Relaxed structures from a DFT study of O on C's site next to O on C's site in C (Fd-3m)

They can include metastable forms, forms that only their symmetry keeps from distorting, and reference structures, such as a clean host or a free molecule. Many lattices were held, and may come from another functional. Learned potentials proposed many of the starting structures, and made any amorphous part.

A supercell with the defect (214 C and 2 O atoms, charge +1, net moment 1 μB), relaxed in HSE06:
216
Lattice="0 0 10.6793 0 -10.6793 0 10.6793 0 0" pbc="T T T"
C 0.561 -10.251 0.445
C 4.012 -10.234 0.447
C 7.564 -10.248 0.431
C 5.78 -8.451 0.443
C 9.353 -8.478 0.416
C 2.242 -8.445 0.443
C 0.445 -6.679 0.444
C 4.005 -6.673 0.444
C 7.562 -6.675 0.441
C 2.225 -4.898 0.447
C 5.779 -4.902 0.446
C 9.344 -4.897 0.447
C 0.445 -3.116 0.448
C 4.011 -3.122 0.449
C 7.539 -3.137 0.448
C 5.782 -1.338 0.448
C 2.256 -1.346 0.456
C 9.185 -1.492 0.601
C 10.241 -9.389 1.297
C 3.124 -9.344 1.337
C 6.675 -9.343 1.329
C 1.338 -7.569 1.33
C 4.893 -7.564 1.335
C 8.452 -7.577 1.325
C 3.113 -5.787 1.336
C 6.673 -5.789 1.336
C 10.234 -5.79 1.334
C 1.334 -4.007 1.338
C 4.895 -4.011 1.339
C 8.45 -4.015 1.341
C 3.129 -2.233 1.343
C 6.663 -2.232 1.342
C 8.437 -0.464 1.346
C 4.897 -0.447 1.337
C 10.22 -2.246 1.356
C 1.38 -0.455 1.358
C 9.347 -10.253 2.211
C 2.245 -10.239 2.238
C 5.785 -10.237 2.225
C 0.449 -8.473 2.207
C 4.007 -8.454 2.226
C 7.566 -8.46 2.219
C 2.224 -6.678 2.225
C 5.784 -6.677 2.224
C 9.346 -6.684 2.217
C 0.444 -4.9 2.228
C 4.003 -4.898 2.227
C 7.562 -4.901 2.227
C 2.226 -3.119 2.228
C 5.78 -3.121 2.23
C 9.345 -3.14 2.249
C 0.445 -1.339 2.225
C 4.011 -1.339 2.232
C 7.539 -1.338 2.246
C 1.338 -9.351 3.112
C 8.458 -9.351 3.105
C 4.895 -9.344 3.114
C 3.114 -7.566 3.114
C 6.674 -7.566 3.111
C 10.234 -7.576 3.103
C 1.334 -5.789 3.115
C 4.894 -5.786 3.115
C 8.453 -5.791 3.114
C 3.114 -4.008 3.118
C 6.674 -4.008 3.118
C 10.232 -4.019 3.128
C 1.334 -2.229 3.117
C 4.895 -2.229 3.121
C 8.45 -2.231 3.124
C 10.236 -0.451 3.112
C 3.123 -0.448 3.123
C 6.663 -0.448 3.125
C 0.444 -10.237 4.002
C 4.006 -10.236 4.007
C 7.564 -10.236 4.001
C 2.223 -8.455 4.002
C 5.784 -8.454 4.001
C 9.344 -8.459 3.996
C 0.444 -6.679 4
C 4.003 -6.675 4.004
C 7.563 -6.676 4.001
C 2.223 -4.897 4.006
C 5.783 -4.896 4.006
C 9.344 -4.901 4.011
C 0.444 -3.118 4.01
C 4.003 -3.117 4.008
C 7.562 -3.117 4.011
C 2.225 -1.337 4.008
C 5.779 -1.336 4.012
C 9.344 -1.338 4.006
C 3.111 -9.343 4.894
C 6.672 -9.343 4.888
C 10.234 -9.344 4.889
C 1.334 -7.565 4.891
C 4.893 -7.564 4.892
C 8.453 -7.563 4.887
C 3.113 -5.785 4.894
C 6.673 -5.784 4.894
C 10.232 -5.785 4.895
C 1.334 -4.005 4.898
C 4.894 -4.006 4.896
C 8.453 -4.004 4.901
C 3.113 -2.226 4.897
C 6.673 -2.227 4.898
C 10.234 -2.224 4.899
C 1.333 -0.445 4.896
C 4.89 -0.445 4.894
C 8.454 -0.445 4.892
C 2.221 -10.235 5.786
C 5.777 -10.231 5.774
C 9.342 -10.231 5.779
C 0.442 -8.451 5.779
C 4.001 -8.452 5.781
C 7.559 -8.449 5.774
C 2.222 -6.673 5.783
C 5.782 -6.672 5.782
C 9.341 -6.668 5.778
C 0.444 -4.89 5.789
C 4.003 -4.894 5.785
C 7.563 -4.891 5.786
C 2.224 -3.115 5.788
C 5.784 -3.114 5.786
C 9.346 -3.107 5.794
C 0.445 -1.334 5.788
C 4.005 -1.334 5.783
C 7.562 -1.331 5.785
C 1.33 -9.338 6.677
C 4.891 -9.341 6.667
C 8.446 -9.338 6.658
C 3.112 -7.562 6.671
C 6.671 -7.559 6.669
C 10.233 -7.549 6.659
C 1.334 -5.781 6.675
C 4.893 -5.782 6.673
C 8.453 -5.777 6.673
C 3.114 -4.004 6.676
C 6.674 -4.001 6.676
C 10.234 -3.993 6.686
C 1.337 -2.22 6.679
C 4.893 -2.226 6.674
C 8.452 -2.215 6.687
C 3.12 -0.444 6.669
C 6.657 -0.443 6.657
C 10.232 -0.439 6.675
C 7.528 -10.224 7.533
C 9.335 -8.426 7.536
C 0.434 -10.244 7.575
C 4.008 -10.231 7.558
C 2.224 -8.453 7.563
C 5.775 -8.446 7.556
C 0.442 -6.67 7.561
C 4.001 -6.671 7.562
C 7.559 -6.665 7.559
C 2.223 -4.892 7.565
C 5.784 -4.891 7.564
C 9.344 -4.887 7.568
C 0.448 -3.097 7.583
C 4.007 -3.116 7.564
C 7.566 -3.109 7.57
C 2.242 -1.333 7.555
C 5.781 -1.333 7.561
C 9.353 -1.306 7.588
C 3.126 -9.339 8.449
C 6.653 -9.335 8.445
C 10.225 -9.295 8.404
C 1.33 -7.567 8.448
C 8.446 -7.548 8.448
C 1.373 -0.443 8.446
C 8.389 -0.43 8.406
C 4.891 -7.557 8.45
C 3.111 -5.784 8.453
C 6.672 -5.778 8.453
C 10.234 -5.779 8.454
C 1.338 -4.002 8.461
C 4.895 -4.004 8.454
C 8.457 -3.995 8.461
C 3.124 -2.228 8.454
C 6.675 -2.219 8.452
C 10.241 -2.187 8.499
C 4.894 -0.444 8.451
O 9.14 -10.058 9.168
C 2.253 -10.228 9.338
C 5.777 -10.231 9.341
C 4.008 -8.449 9.341
C 7.528 -8.423 9.334
C 2.221 -6.676 9.345
C 5.777 -6.665 9.341
C 9.342 -6.669 9.341
C 0.444 -4.892 9.347
C 4.006 -4.897 9.346
C 7.563 -4.891 9.346
C 2.245 -3.129 9.349
C 5.785 -3.115 9.347
C 4.012 -1.337 9.344
C 0.434 -8.465 9.354
C 9.346 -3.102 9.363
C 0.56 -1.335 9.362
C 7.564 -1.321 9.357
C 1.373 -9.336 10.232
C 4.894 -9.341 10.233
C 8.389 -9.296 10.22
C 3.12 -7.559 10.233
C 10.232 -7.566 10.228
C 6.656 -7.548 10.232
C 1.333 -5.786 10.234
C 4.89 -5.784 10.235
C 8.454 -5.783 10.234
C 3.123 -4.014 10.237
C 6.663 -4.016 10.237
C 10.236 -4.002 10.24
C 1.379 -2.248 10.244
C 4.897 -2.228 10.236
C 3.132 -0.447 10.236
C 6.665 -0.443 10.232
C 8.436 -2.236 10.253
O 10.594 -0.461 10.25
